Calculated properties

Within r2SCAN+D4, SrCaSCl2 (P2/m) is found to have an electron effective mass m* of 0.73 m0.